Compound	Symmetry	Functional	Directional harmonic mean hole mass ⟨1/m_h*⟩⁻¹ [m₀]
cubic Ca₄TeO₃	Pm-3m, No. 221	DFT (r2SCAN)	0.532
orthorhombic LuCuOS	Cmme, No. 67	DFT (r2SCAN)	0.493